harmonic transition-state theory on rev-vdW-DF2 gives the loss of one H atom from adsorbed SiHCl3 to the Rh(111) surface, leaving SiCl3* and H* (remark: this method missed its lab check on barriers; it probably has a faster way to split; no saddle, as the path falls straight to the products) a log10 of the forward rate constant in s⁻¹ (200 °C) of 11.0, a log10 of the forward rate constant in s⁻¹ (300 °C) of 11.2, a log10 of the forward rate constant in s⁻¹ (400 °C) of 11.4, a log10 of the backward rate constant in s⁻¹ (300 °C, per site at unit coverages) of -4.1 and a log10 of the reaction probability per collision from the gas (300 °C) of -0.4.
harmonic transition-state theory on RPBE//rev-vdW-DF2 gives the reaction MoBr2* + H* → MoBr* + HBr* on the Mo(111) surface (remark: probably too high; no saddle, and the path may rise further) a log10 of the forward rate constant in s⁻¹ (200 °C, per site at unit coverages) of -11.2, a log10 of the forward rate constant in s⁻¹ (300 °C, per site at unit coverages) of -6.7, a log10 of the forward rate constant in s⁻¹ (400 °C, per site at unit coverages) of -3.5 and a log10 of the backward rate constant in s⁻¹ (300 °C, per site at unit coverages) of 12.5.
harmonic transition-state theory on rev-vdW-DF2 gives detachment of C2H4 from surface-bound Ir(C2H4), with both C2H4 and Ir staying adsorbed, on Ir(111) (remark: this method missed its lab check on barriers) a log10 of the forward rate constant in s⁻¹ (200 °C) of 0.6, a log10 of the forward rate constant in s⁻¹ (300 °C) of 2.5, a log10 of the forward rate constant in s⁻¹ (400 °C) of 3.9 and a log10 of the backward rate constant in s⁻¹ (300 °C, per site at unit coverages) of 9.2.
harmonic transition-state theory on r2SCAN+rVV10//rev-vdW-DF2 gives the reaction CH3C(N)NH* → CH3C(N)N* + H* on Co(0001) (remark: the same calculation in rev-vdW-DF2 missed its lab check on barriers) a log10 of the forward rate constant in s⁻¹ (200 °C) of -0.9, a log10 of the forward rate constant in s⁻¹ (300 °C) of 1.6, a log10 of the forward rate constant in s⁻¹ (400 °C) of 3.3 and a log10 of the backward rate constant in s⁻¹ (300 °C, per site at unit coverages) of 3.0.
harmonic transition-state theory on rev-vdW-DF2 gives the reaction AlH2(acac)* → AlH(acac)* + H* on Al/Ni-terminated NiAl(110) (acac: acetylacetonate) (remark: this method missed its lab check on barriers) a log10 of the forward rate constant in s⁻¹ (200 °C) of 13.0, a log10 of the forward rate constant in s⁻¹ (300 °C) of 13.1, a log10 of the forward rate constant in s⁻¹ (400 °C) of 13.1, a log10 of the backward rate constant in s⁻¹ (300 °C, per site at unit coverages) of 11.5 and a log10 of the reaction probability per collision from the gas (300 °C) of 0.0.
harmonic transition-state theory on RPBE//rev-vdW-DF2 gives the reaction Ru(CH3C(CH)CHC(CH2)CH3)(EtCp)* → Ru(EtCp)* + CH3C(CH)CHC(CH2)CH3* on Ru(10-15) (remark: no saddle, as the path falls straight to the products) a log10 of the forward rate constant in s⁻¹ (200 °C) of -2.4, a log10 of the forward rate constant in s⁻¹ (300 °C) of 0.2, a log10 of the forward rate constant in s⁻¹ (400 °C) of 2.1 and a log10 of the backward rate constant in s⁻¹ (300 °C, per site at unit coverages) of -3.0.
harmonic transition-state theory on r2SCAN+rVV10//rev-vdW-DF2 predicts that Si2(a) → 2 Si(a), CoAl(110), Al/Co termination (remark: the same calculation in rev-vdW-DF2 missed its lab check on barriers; the slab's lower magnetic state isn't used) has a log10 of the forward rate constant in s⁻¹ (200 °C) of 6.2, a log10 of the forward rate constant in s⁻¹ (300 °C) of 7.3, a log10 of the forward rate constant in s⁻¹ (400 °C) of 8.1 and a log10 of the backward rate constant in s⁻¹ (300 °C, per site at unit coverages) of 6.7.
harmonic transition-state theory on rev-vdW-DF2 predicts that the dissociation of adsorbed C6H6 into adsorbed cyclo[CCHCHCHCHCH] and adsorbed H on Cu(111) (remark: this method missed its lab check on barriers) has a log10 of the forward rate constant in s⁻¹ (200 °C) of -2.5, a log10 of the forward rate constant in s⁻¹ (300 °C) of 0.1, a log10 of the forward rate constant in s⁻¹ (400 °C) of 2.0, a log10 of the backward rate constant in s⁻¹ (300 °C, per site at unit coverages) of 7.8 and a log10 of the reaction probability per collision from the gas (300 °C) of -10.2.